- NiLa2Si in R3m, on the lattice of La2NiGa: r2SCAN (ρλ)_ab 29.57 10⁻¹⁶ Ω m², out-of-plane (c-axis) ρλ product 40.51 10⁻¹⁶ Ω m²
- YSH in P63/mmc, -1% biaxial strain in the (11-20) plane: r2SCAN energy difference ΔE with respect to the unstrained lattice 2.071 meV per atom, direction-averaged in-plane stress σip (positive for tension) -2.229 GPa